{"formula": "CoSb2F8", "sg": "C2/m, monoclinic", "xc": "r2SCAN+U+rVV10", "electron density of states mass [m_e]": 2.3, "effective density of conduction states at 300 K [per cm³]": 8.9e+19, "distance to the next conduction band of its spin [eV]": 0.08, "distance to the conduction bottom of the other spin [eV]": 0.15, "hole mass [m_e]": 5.9, "hole density of states mass [m_e]": 5.5}
{"formula": "SrCuIrO6", "sg": "C2, monoclinic", "xc": "DFT-r2SCAN", "electron density of states mass [m_e]": 7.9, "effective density of conduction states at 300 K [per cm³]": 5.6e+20, "distance to the next conduction band of its spin [eV]": 0.04, "hole mass [m_e]": 9.3, "hole density of states mass [m_e]": 10, "effective density of valence states at 300 K [per cm³]": 8e+20}
{"formula": "cesium arsenic bromide", "sg": "P-3m1, trigonal", "xc": "r2SCAN+rVV10", "electron density of states mass [m_e]": 0.42, "effective density of conduction states at 300 K [per cm³]": 6.9e+18, "distance to the next conduction band [eV]": 0.62, "hole mass [m_e]": 1.1, "hole density of states mass [m_e]": 2.6, "effective density of valence states at 300 K [per cm³]": 1.1e+20}
{"formula": "CaAl2O(BO3)2", "sg": "R32, rhombohedral", "xc": "DFT-r2SCAN", "electron density of states mass [m_e]": 0.55, "effective density of conduction states at 300 K [per cm³]": 1e+19, "distance to the next conduction band [eV]": 1.87, "hole mass [m_e]": 7.6, "hole density of states mass [m_e]": 21, "effective density of valence states at 300 K [per cm³]": 2.4e+21}
{"formula": "Sr5Bi3H", "sg": "I4/mcm, tetragonal", "xc": "r2SCAN+rVV10", "electron density of states mass [m_e]": 1.4, "effective density of conduction states at 300 K [per cm³]": 4.1e+19, "distance to the next conduction band [eV]": 0.36, "hole mass [m_e]": 0.68, "hole density of states mass [m_e]": 2.3, "effective density of valence states at 300 K [per cm³]": 8.7e+19}
{"formula": "C20H15NO", "sg": "P-1, triclinic", "xc": "r2SCAN+rVV10", "electron density of states mass [m_e]": 6.0, "effective density of conduction states at 300 K [per cm³]": 3.7e+20, "distance to the next conduction band [eV]": 0.23, "hole mass [m_e]": 14, "hole density of states mass [m_e]": 8.8, "effective density of valence states at 300 K [per cm³]": 6.5e+20}
{"formula": "Fr2TlLuF6", "sg": "Fm-3m, cubic", "xc": "DFT-r2SCAN", "electron density of states mass [m_e]": 2.4, "effective density of conduction states at 300 K [per cm³]": 9.4e+19, "distance to the next conduction band [eV]": 0.67, "hole mass [m_e]": 1.2, "hole density of states mass [m_e]": 2.7, "effective density of valence states at 300 K [per cm³]": 1.1e+20}
{"formula": "KLaS4", "sg": "P4/nbm, tetragonal", "xc": "r2SCAN+rVV10", "electron density of states mass [m_e]": 3.2, "effective density of conduction states at 300 K [per cm³]": 1.4e+20, "distance to the next conduction band [eV]": 0.23, "hole mass [m_e]": 0.67, "hole density of states mass [m_e]": 1.3, "effective density of valence states at 300 K [per cm³]": 3.8e+19}
{"formula": "Be2Am2SiO7", "sg": "P-42_1m, tetragonal", "xc": "DFT-r2SCAN", "electron density of states mass [m_e]": 23, "effective density of conduction states at 300 K [per cm³]": 2.8e+21, "distance to the next conduction band of its spin [eV]": 0.04, "hole mass [m_e]": 47, "hole density of states mass [m_e]": 16, "effective density of valence states at 300 K [per cm³]": 1.6e+21}
{"formula": "Rb4HBr2Cl", "sg": "P2/m", "xc": "r2SCAN+rVV10", "electron density of states mass [m_e]": 2.5, "effective density of conduction states at 300 K [per cm³]": 1e+20, "distance to the next conduction band [eV]": 0.45, "hole mass [m_e]": 9.5, "hole density of states mass [m_e]": 11, "effective density of valence states at 300 K [per cm³]": 8.6e+20}
{"formula": "ZrHI3", "sg": "Ima2, orthorhombic", "xc": "r2SCAN+rVV10", "electron density of states mass [m_e]": 2.8, "effective density of conduction states at 300 K [per cm³]": 1.2e+20, "distance to the next conduction band [eV]": 0.06, "hole mass [m_e]": 2.4, "hole density of states mass [m_e]": 3.6, "effective density of valence states at 300 K [per cm³]": 1.7e+20}
{"formula": "CaMnF6", "sg": "R-3", "xc": "r2SCAN+U", "electron density of states mass [m_e]": 13, "effective density of conduction states at 300 K [per cm³]": 1.1e+21, "distance to the next conduction band of its spin [eV]": 0.00, "distance to the conduction bottom of the other spin [eV]": 0.66, "hole mass [m_e]": 7.2, "hole density of states mass [m_e]": 12}